Formula, Space group, System, Theory, Remark, Calculated bandgap energy [eV]
Nb₁₀Ta, "C2/m, monoclinic", "(001) slab, 14.1 Å slab", HSE06, -, 0.0
AgMgCsS₂, "Cmme, orthorhombic", -, DD-RSH-CAM, -, 4.2
ZnSr₂PAs, "Cmc2₁, orthorhombic", "(100) slab, 8.4 Å slab", HSE06, -, 1.2
La3Co3Bi, P63/m, "(0001) surface, 10.6 Å film", HSE06, -, 0.0
AlCo₃Sc₂, -, "film, in (10-10) orientation,, approximately 9 Å thick, indexed in the ordered unit cell, with Fe on the outermost Co sites", HSE06, -, 0.0
SnPb₄S₄Te, "R3m, rhombohedral", "(11-20) slab, 8.5 Å slab", HSE03, "doubtful: the cells may differ in a second way, such as a distortion that only some of them made, so their differences needn't come from the stated change", 1.5
GaAl₄N₃As₂, "P1, triclinic", -, HSE06, -, 1.9
CsTeSe3, P21/c, "(001) surface, 6.5 Å film", HSE06, -, 1.0
GaIn₅P₂Sb₄, "Cm, monoclinic", -, M06-SX, -, 0.2
ordered Mg₀.₂₅Zn₀.₇₅Se₀.₂₅Te₀.₇₅, "Pmm2, orthorhombic", -, HSE06, -, 2.3
InAg₅Sr, "I-4m2, tetragonal", "(100) slab, 3.6 Å slab", BEEF-vdW, -, 0.0
TlK₂PO₄, "Imm2, orthorhombic", "(100) slab, 5.7 Å slab", HISS, -, 4.1
BaNiF6, -, "(11-20) film, about 11 Å thick, with Br for the outermost F", HSE12, "doubtful: the run may have ended in a false, metastable or unconverged electronic or spin state", 0.0
Pd₄W, -, "film, in (001) orientation,, around 8 angstroms thick, outermost palladium swapped out for platinum", r2SCAN, -, 0.0
ZrCa₂O₄, "Pbam, orthorhombic", -, mTASK, -, 5.7
LaIrGe2, Cmcm, "(001) surface, 6.6 Å film", HSE06, -, 0.0